{"compound": "yttrium iridium selenide Y7Ir2Se2", "space_group": "Imm2", "method": "DFT (r2SCAN)", "ε2 at 3 eV excluding the intraband (Drude) term": 9.9, "ε2 at 5 eV excluding the intraband (Drude) term": 8.0}
{"compound": "Hf-Mn-Pt compound Hf3Mn2Pt", "space_group": "P4/mmm", "method": "DFT (r2SCAN)", "ε2 at 3 eV excluding the intraband (Drude) term": 22, "ε2 at 5 eV excluding the intraband (Drude) term": 8.8}
{"compound": "Rh4Ir2Pt3", "space_group": "C2/m", "method": "DFT (r2SCAN)", "ε2 at 0.5 eV excluding the intraband (Drude) term": 201, "ε2 at 0.75 eV excluding the intraband (Drude) term": 94, "ε2 at 1 eV excluding the intraband (Drude) term": 64, "ε2 at 1.25 eV excluding the intraband (Drude) term": 49, "ε2 at 1.5 eV excluding the intraband (Drude) term": 41, "ε2 at 2 eV excluding the intraband (Drude) term": 30}
{"compound": "YHgPb2", "space_group": "P4/mmm", "method": "DFT (r2SCAN)", "ε2 at 3 eV excluding the intraband (Drude) term": 11, "ε2 at 5 eV excluding the intraband (Drude) term": 5.8}
{"compound": "HfZr4Zn3", "space_group": "P4/mmm", "method": "DFT (r2SCAN)", "ε2 at 3 eV excluding the intraband (Drude) term": 16, "ε2 at 5 eV excluding the intraband (Drude) term": 8.7}
{"compound": "Hf-Nb-Mo compound HfNbMo4", "space_group": "F-43m", "method": "DFT (r2SCAN)", "ε2 at 0.5 eV excluding the intraband (Drude) term": 31, "ε2 at 0.75 eV excluding the intraband (Drude) term": 29, "ε2 at 1 eV excluding the intraband (Drude) term": 31, "ε2 at 1.25 eV excluding the intraband (Drude) term": 40, "ε2 at 1.5 eV excluding the intraband (Drude) term": 42, "ε2 at 2 eV excluding the intraband (Drude) term": 41}
{"compound": "Y2Pd6Sb3", "space_group": "P-62m", "method": "DFT (r2SCAN)", "ε2 at 0.5 eV excluding the intraband (Drude) term": 80, "ε2 at 0.75 eV excluding the intraband (Drude) term": 45, "ε2 at 1 eV excluding the intraband (Drude) term": 34, "ε2 at 1.25 eV excluding the intraband (Drude) term": 34, "ε2 at 1.5 eV excluding the intraband (Drude) term": 24, "ε2 at 2 eV excluding the intraband (Drude) term": 18}
{"compound": "Ba-Pd-Ag-Ga compound BaPdAg2Ga4", "space_group": "R-3m", "method": "DFT (r2SCAN)", "ε2 at 3 eV excluding the intraband (Drude) term": 11, "ε2 at 5 eV excluding the intraband (Drude) term": 5.9}